formula, system, theory, remark, "surface formation energy (mean of both faces, relative to the equally strained crystal) [J m-2]", total energy referenced to the zero-strain bulk monoclinic phase (space group P21/c) [meV per cation], "E_rel of the parent bulk at equal strain (ref. unstrained bulk m-phase, P21/c) [meV per cation]", vacuum-level difference ΔE_vac between the two sides (absolute value) [eV]
isolated slab with 6 metal-atom layers built from bulk antipolar Pbca HfO₂ in the (010) orientation, "indexed on a 10.0 × 5.2 × 5.0 Å cell, at -1.5% biaxial strain, bare", r2SCAN+rVV10, not checked against measurements, 2.31, 629.5, 44.0, 0.00